First-principles data

DFT (PBEsol) predicts that KNaBi2Hf4O12 (Pmm2) (+1% biaxial strain in the (100) plane) has a longest distance from O to its first shell of neighbours of 2.178 Å and a strain normal to the (100) plane of -0.794 %.
DFT (r2SCAN) gives a 2D sheet of NiO a work function of 4.8 eV.
DFT (PBE) gives Fe₂IrNi₅ (I4/mmm, #139) (at 4 GPa) a magnetic moment of 1.2 μB/atom.
DFT (PBE) predicts that Sn₃GeO₈ (R3̄, #148) has a volume of 11 Å³/atom.